{"formula": "Ta2Nb4CN5 (100) surface", "sg": "C2/m, No. 12", "case": "11.3 Å thick film", "xc": "LDA", "mean density of states in a window of roughly ±0.2 eV centred on EF [states/eV per atom]": 0.332}
{"formula": "Ca4PtAu (001) surface", "sg": "C2/c, No. 15", "case": "8.2 Å thick film", "xc": "HSE06", "mean density of states in a window of roughly ±0.2 eV centred on EF [states/eV per atom]": 0.504}